formula, symmetry, case, theory, remark, result
barium strontium arsenide BaSr8As6, R-3, "Sb replacing As, doped with 16.7% antimony", GGA-PBEsol, -, unit cell dimension a 9.160 Å; unit-cell edge length c 20.50 Å; ⟨d⟩ from the doped site to its 8 NNs 3.363 Å; lattice volume change on a per-atom basis 3.120 %
Fe2Cs2TeI7, P1, far configuration, WC, not the ground state, total spin moment m_s of the cell 18 μB; maximum site-projected spin moment 3.579 μB
barium scandium lead oxide Ba3ScPb2O9, P-3m1, "Sb replacing Pb, site fraction 1/4", AM05, doubtful: it includes the strain energy of another functional's geometry, substitutional energy -4.3 eV
BiSeO, I4/mmm, -, HSE06 hybrid DFT, -, calculated largest energy gap near the Fermi level 1.067 eV; calculated highest occupied to lowest unoccupied eigenvalue gap 1.067 eV
MgCa2BaSi2O8, P-3, "Ag replacing Ca, site fraction 1/6", PBEsol+D3(BJ), -, total spin moment m_s of the cell 0.998 μB; maximum site-projected spin moment 0.341 μB
Heusler MnRu2Ga, Fm-3m, "In substituting for Ga, 1 in 8", SevenNet-l3i5 (machine-learned potential), not the ground state, substitutional energy 1.1 eV
intermetallic SrMgGa4, P-6m2, "(11-20) surface plane, film 11.0 angstroms in thickness", vdW-DF3-opt2, -, electron work function 3.8 eV
Ca2RhAl3, P63/mmc, -, GGA-PBEsol, -, bulk modulus K 77 GPa
manganese iron arsenide Mn2FeAs, F-43m, -, GGA-PBEsol, -, C12 201.4 GPa; C44 126.4 GPa; maximum site-projected spin moment 2.615 μB; Voigt-Reuss-Hill Poisson ratio ν_VRH 0.333; polycrystalline longitudinal sound velocity 6.289 km s⁻¹; polycrystalline transverse sound velocity 3.144 km s⁻¹
intermetallic Mn2Fe7Co, P1, -, MACE-MPA-0 (machine-learned potential), -, volume 12 Å³ per atom
lanthanum platinum germanide LaPt2Ge, Pnma, "(110) surface plane, film 7.7 angstroms in thickness", HSE06 hybrid DFT, -, calculated E_g 0.0 eV
scandium gallium oxide ScGaO3, C2/c, -, r2SCAN meta-GGA, -, m_e* 0.52 mₑ
ordered PdSe0.5S1.5, P21, "Bi replacing Se, site fraction 1/4", r2SCAN+rVV10, -, density of states N(E) averaged over approximately E_F ± 0.4 eV 0.242 states/eV per atom
Sn7Si5, Pm, "neutral Sn-on-Si antisite (site 4 of 5), 24-atom cell", r2SCAN meta-GGA, -, mean outward relaxation of the nearest neighbours around the defect 0.146 Å; maximum host-atom displacement Δr_max 0.170 Å
6H-Ta2Ba4O9, P63/m, "Ru replacing Ta, site fraction 1/4", r2SCAN meta-GGA, -, unit cell dimension a 6.059 Å; unit-cell edge length c 16.54 Å; ⟨d⟩ from the doped site to its 3 NNs 1.878 Å; lattice volume change on a per-atom basis -1.135 %
PtPS, P213, -, HISS, -, density of states N(E) averaged over approximately E_F ± 0.4 eV 0.386 states/eV per atom
SnHgCu2SeTe3, Cm, "Br replacing Se, site fraction 1/4", DFT-LDA, -, density of states N(E) averaged over approximately E_F ± 0.4 eV 0.204 states/eV per atom
BeHgZn2S4, R3m, "(11-20) surface, 3.8 Å film", r2SCAN meta-GGA, -, electron affinity 3.7 eV
Hf3TiS5Se3, Cm, "sheet, 2 layers", HSE06+D3(BJ), -, m_e* 0.50 mₑ
MnGeO3, C2/c, -, PBEsol+DMFT, not the ground state, largest persistent d-electron local moment in the paramagnet 4.858 μB; maximum instantaneous local moment of a d shell 4.872 μB
La3Bi7, -, "(010) film, about 13 Å thick, with Sn for the outermost Bi", r2SCAN meta-GGA, -, electron work function 3.4 eV
cobalt phosphoselenide, P213, "(001) surface plane, film 11.0 angstroms in thickness", r2SCAN+rVV10, -, surface energy σ 1.4 J m⁻²
ordered Al0.25In0.75N, Amm2, -, r2SCAN meta-GGA, -, bulk modulus K 142 GPa
tungsten dichloride dioxide, Cc, "two-dimensional crystal, number of layers: 3", rVV10, -, m_e* 0.52 mₑ